The (C_B + H_i) complex in cubic BN (space group F-43m) (charge +1, spin 1/2, about C3v symmetry, nucleus: N with 1 C at 1.44 Å and 3 B at 1.57 to 1.62 Å, 1.44 Å from the atom with the most spin, mean of 3 alike) was studied in HSE06, where its PAW-sphere p spin population of the atom equals 0.008 electrons. Within HSE06, the (Ge_Al + Ti_Al) complex in wurtzite AlN (charge +1, spin 1/2, about Cs symmetry, nucleus: N with 3 Al at 1.85 to 1.89 Å and 1 Ti at 2.03 Å, 2.03 Å from the atom with the most spin) is found to have a PAW-sphere p spin population of the atom of 0.006 electrons. The (Ge_Zr + V_O) complex in monoclinic ZrO2 (charge +1, spin 1/2, on the O site with 3 Zr at a mean 2.09 Å, about C1 symmetry, nucleus: O with 1 Ge at 1.82 Å and 2 Zr at 2.07 to 2.18 Å, 1.82 Å from the atom with the most spin) was studied in HSE06 (remark: this charge is never the stable one), where its PAW-sphere p spin population of the atom equals 0.057 electrons. The (As_Si + Zr_Si) complex in α-quartz SiO2 (charge 0, spin 1/2, about C1 symmetry, nucleus: O with 1 Si at 1.63 Å and 1 As at 1.75 Å, 1.75 Å from the atom with the most spin) was studied in HSE06 (remark: this charge is never the stable one), where its PAW-sphere p spin population of the atom equals 0.043 electrons. The (Al_Zr + F_O) complex in HfZrO4 (space group Pc) (polar orthorhombic phase, Hf and Zr in alternate (001) planes, charge +1, spin 1/2, on the O site with 2 Hf and 1 Zr at a mean 2.11 Å, about C1 symmetry, nucleus: O with 1 Al at 1.89 Å, 1 Hf at 2.30 Å and 1 Zr at 2.60 Å, with the most spin) was studied in HSE06 (remark: a lower, rearranged state exists), where its PAW-sphere p spin population of the atom equals 0.589 electrons. Within HSE06, the (Ca_Al + Ge_Al) complex in alpha-Al2O3 (charge -1, spin 1/2, about C3 symmetry, nucleus: O with 2 Al at 1.82 to 1.84 Å, 1 Ge at 2.02 Å and 1 Ca at 2.29 Å, 2.02 Å from the atom with the most spin, mean of 3 alike) (remark: this charge is never the stable one) is found to have a PAW-sphere p spin population of the atom of 0.048 electrons. Within HSE06, the (Ca_Ga + Cd_Ga) complex in hexagonal GaN (charge -1, spin 1/2, about Cs symmetry, nucleus: N with 4 Ga at 1.93 to 1.96 Å, 2.91 Å from the atom with the most spin, mean of 2 alike) is found to have a PAW-sphere p spin population of the atom of 0.028 electrons. The (Be_Ga + H_i) complex in monoclinic Ga2O3 (charge +1, spin 1/2, on the Ga site with 4 O at a mean 1.84 Å, about C1 symmetry, nucleus: O with 3 Ga at 1.87 to 1.99 Å, 2.41 Å from the atom with the most spin) was studied in HSE06, where its PAW-sphere p spin population of the atom equals 0.196 electrons. Within HSE06, Ca on Y's site in cubic Y2O3 (space group Ia-3) (charge 0, spin 1/2, on the Y site with 6 O at a mean 2.28 Å, about C1 symmetry, nucleus: O with 4 Y at 2.22 to 2.37 Å, 2.99 Å from the atom with the most spin) (remark: a lower, rearranged state exists) is found to have a PAW-sphere p spin population of the atom of 0.034 electrons. Within HSE06, the point defect Se_O in baddeleyite-type HfO2 (charge +1, spin 1/2, on the O site with 3 Hf at a mean 2.08 Å, about C1 symmetry, nucleus: O with 3 Hf at 2.08 to 2.19 Å, 2.55 Å from the atom with the most spin) (remark: this charge is never the stable one) is found to have a PAW-sphere p spin population of the atom of 0.039 electrons. La on Hf's site next to a vacancy of O in HfSiO4 (space group I41/amd) (charge -2, spin 1/2, about Cs symmetry, nucleus: O with 1 Si at 1.70 Å and 2 Hf at 2.09 to 2.28 Å, 2.28 Å from the atom with the most spin) was studied in HSE06, where its PAW-sphere p spin population of the atom equals -0.004 electrons. In on Sn's site next to In on Sn's site in rutile SnO2 (space group P42/mnm) (charge 0, spin 1, about Cs symmetry, nucleus: O with 1 Sn at 2.13 Å and 2 In at 2.23 to 2.25 Å, with the most spin) was studied in HSE06, where its PAW-sphere p spin population of the atom equals 0.724 electrons. Within HSE06, the point defect W_Ge in rutile GeO2 (space group P42/mnm) (charge +1, spin 1/2, about D2h symmetry, nucleus: O with 2 Ge at 1.89 to 1.94 Å and 1 W at 1.94 Å, 1.94 Å from the atom with the most spin, mean of 4 alike) is found to have a PAW-sphere p spin population of the atom of -0.008 electrons. Within HSE06, the (La_Zr + H_i) complex in tetragonal ZrSiO4 (space group I41/amd) (charge +1, spin 1/2, about C1 symmetry, nucleus: O with 1 Si at 1.60 Å, 1 Zr at 2.19 Å and 1 La at 2.40 Å, 2.6 Å from the atom with the most spin) (remark: this charge is never the stable one) is found to have a PAW-sphere p spin population of the atom of 0.032 electrons. N on O's site next to N on O's site in InGaZnO4 (space group P2/m) (Ga and Zn ordered in rows, charge +2, spin 1, on the O site with 2 Ga and 2 Zn at a mean 1.99 Å and the O site with 3 In and 1 Zn at a mean 2.12 Å, about C1 symmetry, nucleus: O with 2 Ga at 1.90 to 1.96 Å and 2 Zn at 2.02 to 2.10 Å, 3.64 Å from the atom with the most spin) was studied in HSE06 (remark: the ground state is unsure), where its PAW-sphere p spin population of the atom equals 0.011 electrons. Within HSE06, the point defect Co_Ti in anatase TiO2 (space group I41/amd) (charge -1, spin 2, about Cs symmetry, nucleus: O with 2 Ti at 1.87 to 1.94 Å and 1 Co at 2.02 Å, 2.02 Å from the atom with the most spin) is found to have a PAW-sphere p spin population of the atom of 0.069 electrons.